Computed values

methylated a-SiO2 representing SiOCH, with surface densities of 2.8 nm⁻² for Si-CH3 and 1.4 nm⁻² for OH, inhibitor layer of isopropanol (bound by iPrOH + OH* → C3H7O* + H2O), in-plane cell area 1.45 nm² by r2SCAN+rVV10 (remark: this method missed its lab check on layers' densities and losses; another form might fill its gaps; one patch of a glass that a learned potential made; the slab may have a lower form; this layer may not form) -> saturation coverage (until sites run out or further molecules gain over 0.5 eV less than the first) 0.7 molecules per nm²
amorphous Al2O3 surface bearing 7.2 OH groups per nm², inhibitor layer of imidazole (bound by imidazole → imidazole*), in-plane cell area 1.11 nm² by optB88-vdW//r2SCAN+rVV10 (remark: r2SCAN+rVV10 missed its lab check on layers' densities and losses; one more molecule would fit; one patch of a glass that a learned potential made; the slab has a lower form) -> saturation coverage (until sites run out or further molecules gain over 0.5 eV less than the first) 0.9 molecules per nm²
amorphous HfO2 surface bearing 6.7 OH groups per nm², inhibitor layer of 1,2,4-triazole (bound by triazole + OH* → C2H2N3* + H2O), in-plane cell area 1.19 nm² by r2SCAN+rVV10 (remark: this method missed its lab check on layers' densities and losses; one patch of a glass that a learned potential made) -> saturation coverage (until sites run out or further molecules gain over 0.8 eV less than the first) 4.2 molecules per nm²
clean Ru(0001), inhibitor layer of isopropanol (bound by iPrOH → C3H7O* + ½ H2), in-plane cell area 1.57 nm² by r2SCAN+rVV10 (remark: this method missed its lab check on layers' densities and losses) -> saturation coverage (until sites run out or further molecules gain over 0.8 eV less than the first) 3.8 molecules per nm²